Calculated properties

We ran LDA on Cs3RbS2 (P-4m2) and found that its mean clamped-ion dielectric constant is 3.569, its long-wavelength index of refraction (isotropic average) is 1.889 and its birefringence Δn (ne − no) is 0.000.
We ran PET-OMAD-S (machine-learned potential) on SiGe9 (I-4m2) (uniaxially strained by -1.6% along [110]) (remark: without LO-TO splitting) and found that its highest phonon wavenumber at q = 0 (without LO–TO splitting) is 383 cm⁻¹.
We ran r2SCAN+rVV10 on TiSnTe4 (P3m1) and found that its a-axis lattice constant is 3.972 Å, its c lattice constant is 13.38 Å, its mass per unit volume is 6.151 g/cm^3, its average nearest-neighbor distance ⟨dNN⟩ is 2.858 Å, its minimum distance from Te to its nearest neighbors is 2.802 Å and its longest Te–neighbour distance in the first coordination sphere is 2.916 Å.
We ran HISS on Ta2Se5 (Cmmm) and found that its volume is 29 Å3/atom.
When LiCo2GaO4 (I-42m) is calculated with HSE06, the magnetic moment per atom is 0.0 μ_B/atom.
When TaWS3Se (P3m1) is calculated with r2SCAN+D3(BJ), the volume is 19 Å3/atom.
When BaB2GeO6 (R-3) (uniaxially strained by +0.75% along [0001]) is calculated with r2SCAN+D3(BJ) (remark: without LO-TO splitting), the highest phonon wavenumber at q = 0 (without LO–TO splitting) is 1246 cm⁻¹.
We ran LDA on RbLaO2 (P63/mmc) (on the lattice of KLaO2) and found that its computed band-gap energy is 3.4 eV.